DFT results

antipolar orthorhombic (Pbca) HfO2 with Si on 6.25% of the cation sites, with the dopants filling adjacent cation planes in turn, normal to the polar phase's c axis, stress-free, Hf30Si2O64 cell; r²SCAN+rVV10 (remark: not checked against measurements); computed energy gap (counting any defect levels): 4.66 eV
vapor-phase conversion of Co(CH₂CHCH₂)(CO)₂ into CoH(CH₂CHCH₂)(OH)(CO)₂ via H₂O oxidative addition; ωB97X-D3(BJ) (remark: a species has a lower, rearranged form); d(O–H) of the broken bond in the product: 2.39 angstrom; Mayer's bond order for the ruptured oxygen-hydrogen bond in the reaction product: 0.04; length of the newly formed Co–O bond in the product: 1.91 angstrom; Mayer bond index for the Co-O bond formed in the product: 0.89; length of the newly formed Co–H bond in the product: 1.47 angstrom; Mayer bond index for the Co-H bond formed in the product: 0.76
gaseous MoCl(CO)⁻, quintet, anion of: carbonylchloromolybdenum; ωB97X-D3(BJ); zero-point vibrational energy: 0.218 eV; lowest vibrational frequency in the harmonic approximation: 50 1/cm; highest harmonic frequency ω_max: 1851 1/cm
indium phosphide (InP), ruthenium at the indium position, charge +1, no free-carrier scattering, 1e20 defects/cm³; PBEsol (partly with r²SCAN force constants) + T-matrix and Boltzmann transport (remark: the same calculation in r2SCAN missed its lab check on dopants that give free carriers; the defect's scattering is probably a little low; from a small supercell, whose images affect the defect strongly); reduction in lattice thermal conductivity at 300 K: 46 %; extra thermal resistivity at T = 300 K: 17 m K/kW
tantalum (Ta) in Im3̄m, ruthenium substitutional; LAK + defect scattering theory; residual resistivity per atomic percent in the dilute limit: 2.15 μΩ cm per at.%
gaseous RuHBr2; ωB97M-V//PBE0-D3(BJ); E(BS doublet) − E(quartet): 57.5 kJ/mol
copper (Cu) in Fm3̄m, free-standing wire, 1.68 nm across and running along [100],, 69 atoms per repeat; RPBE on rescaled r²SCAN geometries; DOS at EF: 0.341 states/(eV atom)
Cl substitutional at the Te site of freestanding single-layer 2H-WTe₂; hybrid DFT (HSE06) (remark: depends on the cell's size; not checked against measurements); zero-charge defect formation energy, reservoirs Cl₂ gas and elemental solid Te: 0.70 eV
polar orthorhombic Hf₀.₅Zr₀.₅O₂ (space group 29) with cation-site Er at 12.5% and compensating O vacancies on 3.12% of the O sublattice, stress-free, one quasi-random Hf14Zr14Er4O62 cell; hybrid DFT (HSE06) (remark: not checked against measurements); a-axis lattice parameter: 5.262 angstrom; cell length b: 5.083 angstrom; unit-cell dimension along the c axis: 5.130 angstrom
amorphous InGaZnO4 of low density (5.53 g/cm³), O atom (bonded to 4 In at 2.10 to 2.33 Å), defect-free, quenched sample 8; HSE06 on r²SCAN geometries (remark: such values missed their lab check; a learned potential made the glass); ¹⁷O quadrupolar coupling constant C_Q: 2.21 MHz
non-crystalline In–Ga–Zn oxide with [In]:[Ga]:[Zn] = 4:1:1, In atom (bonded to 5 O; 3.73 Å from the defect) at an O vacancy holding one H (charge +1; as H on metal; the missing O was bonded to 2 In and 2 Ga; nearest metals Ga at 1.8 Å, Ga at 2.0 Å, In at 2.3 Å, In at 2.4 Å and Ga at 3.4 Å); DFT (r2SCAN) (remark: not checked against measurements; a learned potential made the glass; without the cell's charged background, about 0.2 eV higher per unit of positive charge; with the core hole its sign may differ); ΔEB(In 1s, initial state) with respect to the pristine-film In average: 0.01 eV; initial-state In 1s core-level shift (CLS) from the same atom's binding energy in the pristine structure: 0.04 eV
the reaction Ti(C6H6)2* → Ti(cyclo[CCHCHCHCHCH])(C6H6)* + H* on Si-terminated C49-TiSi2(021) (axes a < c < b); RPBE//rev-vdW-DF2 (remark: the reactant is unbound in this method, so this means little); energy barrier for the surface reaction from the adsorbed initial state: 1.11 eV
beta-silicon nitride in P6₃/m, iron interstitial, charge -2, spin 1, about Cs symmetry, nucleus: Si with 4 N at 1.71 to 1.79 Å and 1 Fe at 2.35 Å, 2.35 Å from the atom with the most spin; DD-PBE0 on HSE06 geometries; net unpaired spin inside the atomic Voronoi polyhedron: -0.016 electrons
O at an interstitial site in amorphous Ga-Zn oxide (Ga:Zn = 2:1 at. ratio), at a site where it rests at charge 0 as a peroxide ion, with O bonded to Ga at 2.04 Å, Ga at 2.21 Å, and O bonded to Zn at 1.94 Å, Ga at 2.03 Å; DFT (r2SCAN) (remark: a learned potential made the glass; not checked against measurements, and a related check on crystals missed; a single hole may be bound too weakly; one site in one model); trap depth Ec − Et (0/-): 1.40 eV; trap depth Ec − Et (-/2-): 1.56 eV; trap level Et − Ev (0/-): 0.69 eV; trap level Et − Ev (-/2-): 0.53 eV
scission of surface-bound CH₃CH(CH)NC(CH₃)NCH(CH₃)CH₃ into surface-bound CH₃CH(CH₃)NC(CH₃)N and CH₃CHCH on the Al/Co termination of CoAl(110); optB88-vdW//rev-vdW-DF2 (remark: not checked against measurements; the program warned about an electronic state); surface reaction energy ΔE, each adsorbate in its own cell: -0.66 eV
non-crystalline SiO₂ with 4.1 surface OH groups per square nanometer, reaction RuCpEt(CO)2 → Ru(C5H5)Et(CO)* + CO (RuCpEt(CO)2 = dicarbonyl(cyclopentadienyl)(ethyl)ruthenium), 1.45 nm² cell, gas at 10 Pa; transition-state theory on ωB97M-V//r²SCAN+rVV10 (remark: r2SCAN+rVV10 missed its lab check on sticking probabilities; one patch of a glass that a learned potential made; the slab has a lower form; with estimated vibrations); log k (base 10, k in s⁻¹) for the surface reaction from the adsorbed state at 250 °C: -5.5
the gas-phase dissociative electron attachment e⁻ + IrHF → IrH + F⁻; PBE0-D3(BJ)//ωB97X-D3(BJ) (remark: not checked against measurements; a ground state's spin is unsure); thermochemical onset at 0 K: 0.62 eV
molybdenum (111) surface with adsorbed CH, 1.2 nm² cell; optB88-vdW//rev-vdW-DF2 (remark: the surface itself rearranges; at best metastable in rev-vdW-DF2); average formation energy per adsorbed species at 10.0 per square nanometre, relative to CH₄ and H₂ in the gas phase: 0.86 eV; average formation energy per adsorbed species at 10.8 per square nanometre, relative to CH₄ and H₂ in the gas phase: 0.96 eV; average formation energy per adsorbed species at 11.6 per square nanometre, relative to CH₄ and H₂ in the gas phase: 1.02 eV
niobium (Nb) in Im3̄m, suspended (100)-oriented film, 0.66 nm in thickness,, 4 atomic layers, 300 K, current along [001], by projection on atomic spheres; DFT (r2SCAN) (remark: magnetic here, unlike the bulk, perhaps spuriously; functionals differ widely on its moments); fraction of the ballistic conductance carried by layer 1 from the top: 32.9 %; fraction of the ballistic conductance carried by layer 2 from the top: 17.1 %
SiGe:N (F-43m, [N] = 1.5×10²¹ cm⁻³, 6.25% of the Ge sublattice), ordered alloy, periodic array of neutral dopants, at the undoped r2SCAN lattice, site symmetry 3m, no spin-orbit coupling; TASK on r²SCAN geometries (remark: not checked against measurements; another form is close in energy, and other methods may prefer it); mag. moment/dopant: 1 μ_B; N local moment: 0.06 μ_B; contribution of N's neighbours to the magnetic moment: 0.29 μ_B
hydrolysis of the Ge–Si bond in the SiGe cluster model GeH₂(OH)-SiH₃ by H2O in aqueous solution, 3 further explicit waters, in pure water, direct path with no adduct; r²SCAN-D4/SMD//B3LYP-D4 (remark: this method missed its lab check; in ωB97M-V/SMD it lies below a neighboring minimum, so is no barrier from that side); TS2 free energy vs. free reactants (2 H transfers, 25 °C): 130.8 kJ/mol
AlCl₃ on (2×1) Si₀.₅Ge₀.₅(100) with the dimer dangling bonds saturated by hydrogen, one H per dimer atom, coverage 0.82 per nm², intact; r²SCAN+rVV10 (remark: not checked against measurements; one random arrangement of the alloy); ΔE_ads relative to ½ Al₂Cl₆(g): -0.10 eV
bcc Mo(110) / 4 atomic planes of W2N (fcc metal with ordered N in half of its octahedral holes)(001) / bcc Mo(110) junction, listed from the bottom up, matched at 8:3:8 surface cells, strained by up to 2.6%, each crystal's close-packed rows turned from the last one's by 8° then 8°; RPBE (remark: the same calculation in r2SCAN missed its lab check; an idealized interface; a layer is distorted or partly rebuilt; a lower structure may exist); adhesion energy between the W₂N and the upper Mo: 4.12 J m-2
substitution step from [SiO(OH)₃]⁻ to [Si(C₄H₄O₆)(OH)₃]⁻ in water (C₄H₆O₆ consumed, H₂O released), ligand, in any protonation state: L-tartrate; r²SCAN-D4/SMD//B3LYP-D4 with no outer waters (remark: not checked against measurements, and ωB97M-V/SMD's mean absolute error on binding constants is 8.1 log units); decimal logarithm of the equilibrium constant K at 25 °C: 10.7